Computed values

TiRh$_7$ in Fm$\bar{3}$m, -1% biaxial strain in the (110) plane | PBEsol | strain energy E$_s$ 5.149 meV per atom | ⟨σ$_∥$⟩ (tension positive) -6.209 GPa
LaSO in Cmce, -1.2% biaxial strain in the (010) plane | SCAN | strain energy E$_s$ 3.291 meV per atom | ⟨σ$_∥$⟩ (tension positive) -2.139 GPa
PbGe9 in I-4m2, -0.5% biaxial strain in the (100) plane | MACE-MPA-0 (machine-learned potential) | strain energy E$_s$ 0.474 meV per atom | ⟨σ$_∥$⟩ (tension positive) -0.612 GPa
AlSe, 2D form, -2% biaxial strain in its plane | MACE-MPA-0 (machine-learned potential) | strain energy E$_s$ 7.117 meV per atom | average in-plane stress (tensile positive) -2.042 N/m
Be$_2$F$_3$I in Cm, +1.5% uniaxial strain along [010], other dimensions held | rev-vdW-DF2 | strain energy E$_s$ 1.061 meV per atom | applied uniaxial stress (σ > 0 for tension) 1.545 GPa
Hg$_2$Ge$_2$PAs$_3$ in C2, +0.5% biaxial strain in the (001) plane | PET-OMat-S (machine-learned potential) | strain energy E$_s$ 0.448 meV per atom | ⟨σ$_∥$⟩ (tension positive) 0.531 GPa
Li3NbS2Se2 in Cmm2, -1.6% biaxial strain in the (100) plane | PBEsol | strain energy E$_s$ 1.124 meV per atom | ⟨σ$_∥$⟩ (tension positive) -0.331 GPa
Y3ScO6 in R3, -0.8% uniaxial strain along [0001] | r2SCAN+D3(BJ)-ATM | strain energy E$_s$ 0.402 meV per atom | applied uniaxial stress (σ > 0 for tension) -1.175 GPa
rock-salt TaC in Fm-3m, -1.2% biaxial strain in the (111) plane | PET-OMat-S (machine-learned potential) | strain energy E$_s$ 5.453 meV per atom | ⟨σ$_∥$⟩ (tension positive) -6.593 GPa
BaSiP$_2$O$_8$ in C2/m, -2.4% biaxial strain in the (001) plane, other dimensions held | MACE-MPA-0 (machine-learned potential) | strain energy E$_s$ 13.53 meV per atom | ⟨σ$_∥$⟩ (tension positive) -7.271 GPa
Sb$_4$TeSe$_3$Cl$_4$ in P3m1, -0.8% biaxial strain in the (0001) plane | r2SCAN+D3(BJ) | strain energy E$_s$ 0.563 meV per atom | ⟨σ$_∥$⟩ (tension positive) -0.391 GPa
NbVF$_6$ in I4/mmm, -1% biaxial strain in the (110) plane | MACE-MPA-0 (machine-learned potential) (remark: doubtful) | strain energy E$_s$ 2.557 meV per atom | ⟨σ$_∥$⟩ (tension positive) -2.502 GPa
Pb$_5$Mg$_2$Se$_2$Te$_5$ in R3m, +0.5% biaxial strain in the (0001) plane | GFN1-xTB (tight binding) | strain energy E$_s$ 0.322 meV per atom | ⟨σ$_∥$⟩ (tension positive) 0.385 GPa
ZrMn$_2$Zn$_3$ in P4/mmm, -3% biaxial strain in the (001) plane, other dimensions held | PET-OMat-S (machine-learned potential) | strain energy E$_s$ 17.80 meV per atom | ⟨σ$_∥$⟩ (tension positive) -6.629 GPa
YScO4 in Cm, +1% biaxial strain in the (001) plane | SevenNet-0 (machine-learned potential) | strain energy E$_s$ 1.483 meV per atom | ⟨σ$_∥$⟩ (tension positive) 1.960 GPa
Zr$_4$Fe$_2$Pt$_2$SbAs$_3$ in C2, -3% biaxial strain in the (100) plane | PET-MAD-S 1.6 (machine-learned potential) | strain energy E$_s$ 25.50 meV per atom | ⟨σ$_∥$⟩ (tension positive) -7.473 GPa